[r2SCAN with HSE06 band edges] half-Heusler BiPdY [F-43m], missing yttrium atom, optimal growth conditions for forming the defect: ΔE_f(q = 0) with the Fermi energy at the VBM = 1.21 eV, ΔE_f(q = -1) with the Fermi energy at the VBM = 1.22 eV, ΔE_f(q = -2) with the Fermi energy at the VBM = 1.25 eV, ΔE_f(q = -3) with the Fermi energy at the VBM = 1.33 eV
[r2SCAN+rVV10 with HSE06 band edges] monoclinic BiSb7Te12 [C2/m], substitutional nitrogen impurity at the tellurium site, Wyckoff 8j, (x, y, z) = (0.03, 0.38, 0.35), defect E_f minimized over growth conditions: ΔE_f(q = 0) with the Fermi energy at the VBM = 2.82 eV, ΔE_f(q = -1) with the Fermi energy at the VBM = 2.82 eV
[r2SCAN+rVV10 with HSE06 band edges] hexagonal CuLa3SiSe7 [P6_3], missing selenium atom, Wyckoff position 6c at (0.11, 0.58, 0.73), growth conditions giving the defect its lowest formation energy (remark: further charges may be stable): ΔE_f(q = +2) with the Fermi energy at the VBM = -0.04 eV, ΔE_f(q = +1) with the Fermi energy at the VBM = 0.95 eV, ΔE_f(q = 0) with the Fermi energy at the VBM = 1.56 eV
[r2SCAN+rVV10 with HSE06 band edges] tetragonal In5AgSe8 [P-42m], hydrogen interstitial, optimal growth conditions for forming the defect: ΔE_f(q = +1) with the Fermi energy at the VBM = 0.25 eV, ΔE_f(q = 0) with the Fermi energy at the VBM = 1.41 eV, ΔE_f(q = -1) with the Fermi energy at the VBM = 2.81 eV
[r2SCAN with HSE06 band edges] hexagonal La2O3 [P-3m1], S on O's site, site 1a at 0 0 0, in the growth that favours it most (remark: further charges may be stable): ΔE_f(q = 0) with the Fermi energy at the VBM = 1.09 eV, ΔE_f(q = -1) with the Fermi energy at the VBM = 6.41 eV, ΔE_f(q = -2) with the Fermi energy at the VBM = 11.77 eV
[r2SCAN with HSE06 band edges] cubic GeSe2O6 [Pa-3], substitutional sulfur impurity at the oxygen site, optimal growth conditions for forming the defect (remark: further charges may be stable): ΔE_f(q = +3) with the Fermi energy at the VBM = -0.35 eV, ΔE_f(q = +2) with the Fermi energy at the VBM = 0.67 eV, ΔE_f(q = +1) with the Fermi energy at the VBM = 1.96 eV, ΔE_f(q = 0) with the Fermi energy at the VBM = 3.29 eV, ΔE_f(q = -1) with the Fermi energy at the VBM = 7.95 eV, ΔE_f(q = -2) with the Fermi energy at the VBM = 12.78 eV
[r2SCAN with HSE06 band edges] orthorhombic TeO2 [Fdd2], interstitial oxygen, optimal growth conditions for forming the defect (remark: further charges may be stable): ΔE_f(q = 0) with the Fermi energy at the VBM = 1.99 eV, ΔE_f(q = -2) with the Fermi energy at the VBM = 6.45 eV
[r2SCAN with HSE06 band edges] monoclinic ordered Ga0.25Al0.75N [Pm], missing gallium atom, optimal growth conditions for forming the defect (remark: further charges may be stable): ΔE_f(q = +3) with the Fermi energy at the VBM = 4.67 eV, ΔE_f(q = +2) with the Fermi energy at the VBM = 6.04 eV, ΔE_f(q = 0) with the Fermi energy at the VBM = 7.10 eV, ΔE_f(q = -1) with the Fermi energy at the VBM = 9.18 eV, ΔE_f(q = -2) with the Fermi energy at the VBM = 11.63 eV, ΔE_f(q = -3) with the Fermi energy at the VBM = 14.94 eV